At the ωB97M-V//r2SCAN+rVV10 level, the reaction O-AlMeCl* + OH → O-AlCl(OH)* + Me (ligand's substitution by a radical; following O-H* + AlMe2Cl → O-AlMeCl* + CH4; the grafted Al is bonded to one O and one OH of the surface) on alpha-cristobalite SiO2 (101) surface, single silanol coverage 4.9 /nm² (slab model with a 1.63 nm² lateral cell) (remark: not checked against measurements; a barrierless path may exist; the saddle may be that of another motion; the surface has already gained unpaired spins) shows an activation energy with respect to the adsorbed reactant of 0.19 eV. According to harmonic transition-state theory on RPBE//rev-vdW-DF2, the reaction Ru(dmpd)2* + H* → Ru(dmpd)* + Hdmpd* on Ru(0001) precovered with 5.0 H per nm² (1.59 nm² cell, Hdmpd: 2,4-dimethyl-1,3-pentadiene, dmpd: 2,4-dimethylpentadienyl) (remark: the search may have missed a lower arrangement of the layer; only an estimate, as no saddle converged; may be too fast, as any rise to the separated fragments isn't counted) has a log10 of the forward rate constant in s⁻¹ at 200 °C, per site at unit coverages of 3.6, a log10 of the forward rate constant in s⁻¹ at 300 °C, per site at unit coverages of 5.1 and a log10 of the forward rate constant in s⁻¹ at 400 °C, per site at unit coverages of 6.2. At the r2SCAN ΔSCF on r2SCAN+rVV10 geometries level, an N atom (in C2H5N; bonded to 2 C, and to 2 Ir of the surface) of the adsorbed product of the step NMe2* → MeN=CH2* + H* (earlier: NMe2 is adsorbed alone) on clean Ir(111) surface (surface coverage 0.98 nm⁻²) (remark: not checked against measurements; the product may have lower forms) shows a core-level N 1s binding-energy shift (relative to N bonded to H and 2 C in gaseous HNMe2, after adding the adsorbate-free surface's work function) of -0.82 eV, an initial-state part of the N 1s shift (relative to N bonded to H and 2 C in gaseous HNMe2, after adding the adsorbate-free surface's work function) of 3.52 eV and a final-state (screening) part of the N 1s shift (relative to N bonded to H and 2 C in gaseous HNMe2, after adding the adsorbate-free surface's work function) of -4.34 eV. According to DFT-HSE06, the (Li_i + Zn_Si) complex in elemental silicon (charge 0, spin 1/2, about C1 symmetry, nucleus: Si with 4 Si at 2.35 to 2.36 Å, 3.81 Å from the atom with the most spin) (remark: probably depends on the cell's size) has an integrated spin magnetization in the atom's Voronoi volume of 0.022 electrons, a l = 0 projected spin population in the atom's PAW sphere of 0.001 electrons, a local p-channel spin population (PAW-sphere projection) of 0.010 electrons and a d-orbital spin population in the atom's PAW sphere of 0.001 electrons. According to r2SCAN on r2SCAN+rVV10 geometries, a Zr atom (in C9H17N2Zr; bonded to H, 2 N and 6 C, and to 3 O of the surface) of the adsorbed product of the step O-H* + ZrCp(NMe2)3 → O-Zr(C5H5)(NMe2)2* + HNMe2 on OH-terminated m-HfO2(001) (7.6 bridging OH nm⁻²) (surface coverage 0.95 nm⁻²) (remark: the product may have lower forms) has a Bader charge on Zr in the ground state of 2.40 e, a Bader charge on Zr in the core-hole state, including the charge of the hole of 2.28 e and an adsorbate's uptake of Bader electrons in response to core ionisation (overstates the charge transfer) of 0.38. According to PBEsol on HSE06 geometries, a Mo_Ti center in rutile (titanium(IV) oxide) (charge 0, spin 1, about C2h symmetry, nucleus: O with 2 Ti at 1.89 to 1.95 Å and 1 Mo at 2.05 Å, 2.05 Å from the atom with the most spin, mean of 2 alike) (remark: the sign means little, as η is near 1) has a ¹⁷O quadrupolar coupling constant C_Q of 1.44 MHz. According to PBEsol ΔSCF on r2SCAN+rVV10 geometries, an In atom (bonded to 2 C, and to O of the surface) of intact adsorbed InMe3 on clean amorphous Al2O3 (surface coverage 0.90 nm⁻²) (remark: not checked against measurements; one small patch, and a learned potential made the glass; partly dissociated, with a bond stretched by over 18%; at best metastable, as a reacted form is lower) has an In 3d5/2 chemical shift with respect to In bonded to 3 C in trimethylindium (TMI) vapor of 0.34 eV. At the DFT-r2SCAN level, an O atom (bonded to 3 In and 1 Zn; 3.47 Å from the defect) at an O vacancy (charge +2; the missing O was bonded to 1 In and 2 Ga; nearest metals In at 1.9 Å, Ga at 2.2 Å, Ga at 2.7 Å, Ga at 3.4 Å and Ga at 3.5 Å) in a-InGaZnO (In:Ga:Zn = 3:2:1) (remark: not checked against measurements; a learned potential made the glass; includes a lasting rearrangement of the glass; without the cell's charged background, about 0.2 eV higher per unit of positive charge; with the core hole its sign may differ) shows an O 1s BE shift (initial state only) vs. mean O BE of the defect-free film of 0.28 eV and an O 1s binding energy shift in the initial-state approximation, relative to the same atom without the defect of -0.13 eV. At the RPBE + harmonic transition-state theory on rescaled r2SCAN geometries and vibrations level, interstitial iodine (I_i) diffusion in titanium disilicide in Cmcm, No. 63 (ground state I_Si with the Si atom pushed out, slow axis [010]) (remark: not checked against measurements; the lowest interstitial has a host atom off its site, which may take a high barrier to reach; the small cell strains the interstitial, raising its energy; the small cell strains the saddle, raising its energy; a lower path may have been missed; most of the impurity would be trapped at vacancies, so a measured diffusivity would be lower; reaching this path from the most stable site may cost more) shows a common logarithm of the diffusion constant in m² s⁻¹ at 100 °C of -45.2, a common logarithm of the diffusion constant in m² s⁻¹ at 400 °C of -27.9, a common logarithm of the diffusion constant in m² s⁻¹ at 800 °C of -19.9, an effective activation energy of diffusivity, −k_B d(ln D)/d(1/T), at 400 °C of 2.88 eV and a log10 of the diffusion pre-exponential factor D_0 (m²/s) at 400 °C of -6.3. At the DFT-HSE06 level, the (F_i + Ca_Ga) complex in gallium mononitride (charge -1, spin 1/2, about C1 symmetry, nucleus: Ga with 4 N at 1.93 to 1.95 Å, 4.5 Å from the atom with the most spin) (remark: the isotropic part lacks core polarization) shows an isotropic hyperfine parameter a(⁶⁹Ga) of 15.0 MHz and an axial hyperfine coupling constant b of ⁶⁹Ga (with A∥ = a + 2b) of 5.46 MHz. According to r2SCAN + a Boltzmann size-effect model, platinum cobalt oxide in R-3m, No. 166 ((0001) surface orientation, [11-20] transport direction, no grain boundaries, purely diffuse surface scattering) (remark: not checked against measurements; its bulk resistivity comes from a calculation that missed its lab check) has a ρ(295 K) of a square wire, w = h = 5 nm of 9.52 μΩ cm, a ρ(295 K) of a square wire, w = h = 10 nm of 6.33 μΩ cm and a ρ(295 K) of a square wire, w = h = 20 nm of 4.60 μΩ cm. According to ωB97M-V/SMD//B3LYP-D4, the first intermediate in the aqueous oxidation of the Si-Si bond of SiH2(SiH3)-SiH3 (a cluster model of silicon) by HO2⁻ (no further explicit waters, etchant at 1 mol/L, multistep oxidation; at this point: with the bond whole) has a Si-Si WBO (bond to leaving group) of 0.90, an IAO charge on the central Si atom of 0.14 e and an IAO partial charge of the leaving silicon atom of 0.58 e. According to HSE06 on r2SCAN geometries, an In atom (bonded to 5 O; 3.86 Å from the defect) at an O vacancy with one H 2.0 Å away (charge -1; as H on metal; the missing O was bonded to 3 In; the metals nearest to the vacant site are In at 1.7 Å, In at 1.7 Å, In at 2.2 Å, Ga at 3.6 Å and Ga at 3.6 Å) in a-InGaZnO (In:Ga:Zn = 3:1:2) (remark: such values missed their lab check, which had only other elements; a learned potential made the glass; metals trap two of the electrons, and in HSE06 such forms are almost never as stable as charge +1) has a QCC C_Q for In-115 of 251 MHz. At the one-shot HSE06 on r2SCAN+rVV10 orbitals and geometries level, a free-standing (-111) film of 6 cation layers cut from monoclinic (P21/c) ZrO2 (bare, doped with 2 Sm for Zr and 1 O vacancy per 44 Å² cell, dopants in the outermost cation layer) (remark: not checked against measurements; the k-mesh can miss a band edge; 4f levels left out) shows an ionisation energy I for the face near the dopant sites of 6.43 eV, an IP (far surface) of 7.60 eV, a depth of the conduction band minimum below the vacuum level of the face near the dopants of 1.40 eV, an electron affinity of the far surface of 2.58 eV and a theoretical VBM–CBM gap (counting any surface states) of 5.02 eV. At the PBEsol on r2SCAN+rVV10 geometries level, a polar Pca2_1 Hf0.5Zr0.5O2(111) slab between the (0001) faces of two ruthenium electrodes shorted together (6 cation planes thick, ordered alloy, hcp Ru strained to fit the film, abrupt single-domain model, polarization counted from cubic fluorite, with Pt in place of the metal of the electrode's first plane at its top interface) (remark: not checked against measurements; such voltages were far off in lab checks, mostly with the wrong sign) shows a built-in voltage (Φ_Bn,top − Φ_Bn,bottom)/q at D = 0 of 0.26 V. According to RPBE on r2SCAN geometries, Ga dissolved in vanadium(III) nitride in P-6m2, No. 187 (chemical potentials bounded by the elemental phases or spontaneous vacancy formation, competing compounds not considered) (remark: the same calculation in r2SCAN missed its lab check; this route is in doubt) has an activation energy for V-vacancy-mediated diffusion at equilibrium under V-rich conditions, referenced to the most stable site of 5.99 eV, an equilibrium E_a for N-vacancy-assisted diffusion from the ground-state site, V-rich of 5.07 eV, an equilibrium E_a for V-vacancy-assisted diffusion from the ground-state site, N-rich of 4.04 eV and an activation energy for N-vacancy-mediated diffusion at equilibrium under N-rich conditions, referenced to the most stable site of 10.91 eV.